Crystal  Space group  System  Method  Computed band-gap energy [eV]
InTe  -  sheet  r2SCAN meta-GGA  2.00
tetragonal B2AsSb  P-4m2, tetragonal  -  SCAN  1.03
tetragonal ZnZr2  I4/mmm, tetragonal  using the AuZr2 cell parameters  DFT (PBEsol)  0.00
orthorhombic HfTi2Si3  Cmmm, orthorhombic  -  PW91  0.00